First-principles data

- alpha-SnS(0 1 0) surface, slab thickness = 10.1 Å: DFT (PBEsol) (remark: doubtful: this method may have relaxed the cell to another structure than the given one) ionisation energy 4.96 eV [observed: SnS (Pnma): ionisation energy 4.71 eV (single crystal, 300 K, XPS)]
- Ag2CuSn (space group P21/m): PET-OMAD-S (machine-learned potential) (remark: without LO-TO splitting) highest optical phonon frequency at Γ 182 1/cm